Crystal  Theory  R_sheet [Ω/sq]  Active surface doping concentration [10¹⁹ cm⁻³]
Si:P (55 nm, 3×10²⁰ cm⁻³) on Si:B (5×10¹⁸ cm⁻³) annealed for 10 s at 1080 °C with 5× interstitials  Ours   (PBEsol)  71.8  18.7